DFT results

Na3Ir3SeS5 (Cm)
functional: DFT (LDA)
remark: doubtful: it includes the strain energy of another functional's geometry
enthalpy of mixing ΔH$_{mix}$ from the R$\bar{3}$m end members NaIrS$_2$ and NaIrSe$_2$: 5.705 meV per atom

NaIrSeS (Cm)
functional: SCAN+rVV10
enthalpy of mixing ΔH$_{mix}$ from the R$\bar{3}$m end members NaIrS$_2$ and NaIrSe$_2$: 8.820 meV per atom